DFT results

When NbTa<sub>5</sub>Sb<sub>2</sub> in P-4m2 ((001)-plane biaxial strain: -2%) is calculated with r²SCAN, the (001) out-of-plane strain is 1.210 %.

When MgCdZn2O4 in P3m1 is calculated with MACE-MPA-0 (machine-learned potential), the single-crystal elastic constant C44 is 21.98 GPa, the Hill-averaged Poisson ratio is 0.374, the v<sub>L</sub> (polycrystal) is 5.392 km s⁻¹, the aggregate shear-wave velocity V<sub>S</sub> is 2.419 km s⁻¹ and the Debye temperature from elastic constants is 342.1 K.

We ran rev-vdW-DF2 on ZrBr<sub>4</sub> (zirconium(IV) bromide) in P2/c (remark: doubtful) and found that its CBM effective mass is 2.91 mₑ.

When In2GaAlN4 in P3m1 is calculated with GLLB-SC, the calculated minimum direct band gap is 1.309 eV.